Simulation summary

We ran r2SCAN on a Mg-on-Cd substitution (site 2 of 2) in monoclinic Cd₃Hg₂Se₅ [Cm] (1 out of 9) and found that its substitution energy is -1.36 eV. When an Au-on-Cu substitution in rhombohedral Ag₃CuF₈ [R-3m] (1 out of 4) is calculated with SCAN+rVV10 (remark: doubtful: it includes the strain energy of another functional's geometry), the substitution energy is 5.34 eV. We ran LDA on a Zn-on-Al substitution (site 2 of 3) in rhombohedral InAl₅N₄As₂ [R3] (1 out of 10) (remark: doubtful: it includes the strain energy of another functional's geometry) and found that its substitution energy is 2.35 eV. We ran PBEsol on a Cd-on-Ga substitution in tetragonal SrCuGa₂Al [I-4m2] (1 out of 10) and found that its substitution energy is 0.66 eV. We ran PBEsol on Ni substituting for W (site 2 of 2) in monoclinic WO3 [P21/c] (1 in 8) and found that its substitution energy is 10.84 eV. We ran r2SCAN on a Zn-on-Al substitution in cubic Ti₃AlC [Pm-3m] (1 out of 8) and found that its substitution energy is 0.41 eV. We ran PBEsol on a N-on-O substitution in trigonal SrRuTeO₆ [P312] (1 out of 18) and found that its substitution energy is 3.03 eV. We ran OFR2 on Sb substituting for Si (site 4 of 4) in Hf2PdNiSi4 [Pm] (1 in 16) (remark: doubtful: it includes the strain energy of another functional's geometry) and found that its substitution energy is 0.44 eV.